Simulation summary

Ba3SiSe (space group Imma) was studied in SG4, where its theoretical electronic band gap equals 0.20 eV. Ga4Al3In3P4Sb6 (space group Cm) (at 6 GPa) was studied in HSE, where its theoretical electronic band gap equals 0.85 eV. ZnIn2SnSb4 (space group Fmm2) was studied in BLYP, where its theoretical electronic band gap equals 0.00 eV. Within HSE, PuSb (space group Fm-3m) (+1.5% biaxial strain in the (001) plane) is found to have a theoretical electronic band gap of 0.00 eV.